crystal; space group; observed; functional; formation energy [eV/atom]
ordered Cs0.5Na0.5TlBr4; No. 82; -; r²SCAN+rVV10; -1.0
AlNi4As3; No. 187; -; DFT (r2SCAN); -0.3
Al2Zn3Ag8; No. 12; -; DFT (r2SCAN); 0.0
NdDyS3; Pnma; -; DFT (r2SCAN); -2.4
NdCrAsO; P4/nmm; -; DFT (r2SCAN); -2.0
GaLa4SbO; No. 63; -; r²SCAN+rVV10; -1.5
ZrScSi2; No. 38; -; DFT (r2SCAN); -0.9
CuPdLa2; No. 11; -; DFT (r2SCAN); -0.5
Al2FeO4; No. 141; Al2FeO4 (Fd-3m): formation enthalpy = -2.91 eV/atom (298 K); r²SCAN+U; -2.9
InPt2La; No. 38; -; DFT (r2SCAN); -1.0
C16H20MnN10O4S2; No. 2; -; r²SCAN+rVV10; -0.2
V3Cr2Fe; P4/mmm; -; DFT (r2SCAN); -0.1
Nb3AgO8; No. 8; -; DFT (r2SCAN); -2.5
AlNb4B; No. 124; -; DFT (r2SCAN); -0.4
CaNiAl6; P4/mmm; -; DFT (r2SCAN); -0.3
Fe2NiAl; F-43m; -; DFT (r2SCAN); -0.3
ordered Hf0.5Ti0.5Ru; No. 123; -; DFT (r2SCAN); -0.8
K2ZrS4; Pbca; -; r²SCAN+rVV10; -1.5
GaVTi2C; No. 123; -; DFT (r2SCAN); -0.6
Y3Sc7Pt4; C2/m; -; DFT (r2SCAN); -0.8
Co5Ti4Y; No. 123; -; DFT (r2SCAN); -0.3
CoCa2PoO6; No. 14; -; r²SCAN+U; -2.0
ScCa2SbO6; No. 14; -; DFT (r2SCAN); -3.0
Zn6Au2Zr; No. 12; -; DFT (r2SCAN); -0.2